Calculated properties

[PBEsol] VZnF6 [P312, No. 149]: total magnetic moment per atom = 0.12 Bohr magnetons per atom
[PBEsol+SOC] CrMoW2 [Fm-3m, No. 225], at the lattice parameters of V2MoCr: total magnetic moment per atom = 0.00 Bohr magnetons per atom
[r2SCAN] MgMnIn2F6 [Fm-3m, No. 225]: total magnetic moment per atom = 0.50 Bohr magnetons per atom
[PBEsol] Zr2VMo [Fm-3m] (remark: not the ground state): total magnetic moment per atom = 0.68 Bohr magnetons per atom
[PBEsol] CoP2O6 [P-31m] (remark: not the ground state): total magnetic moment per atom = 0.33 Bohr magnetons per atom
[HSE06] Cu3CrTe3Se [R3m, No. 160]: total magnetic moment per atom = 0.13 Bohr magnetons per atom
[PBEsol] Ti2PdCu [P4/mmm], on the lattice of Sc2PdCu: total magnetic moment per atom = 0.27 Bohr magnetons per atom
[r2SCAN+rVV10] Pt3Ni [Pm-3m, No. 221], at the lattice parameters of TaPt3: total magnetic moment per atom = 0.49 Bohr magnetons per atom
[r2SCAN] CrCo2Al [I4/mmm]: total magnetic moment per atom = 0.75 Bohr magnetons per atom; vs experiment: CrCo2Al (Fm-3m): saturation moment per atom 0.325 μB (low temperature compared to Tc, SQUID magnetometry)
[HSE12s] Fe7Al2 [P-3m1]: total magnetic moment per atom = 2.37 Bohr magnetons per atom
[PBEsol+SOC] CuNiC4N4 [Cmcm, No. 63]: total magnetic moment per atom = 0.10 Bohr magnetons per atom
[rev-vdW-DF2] Cr6Al2GaC3 [C2/m]: total magnetic moment per atom = 0.34 Bohr magnetons per atom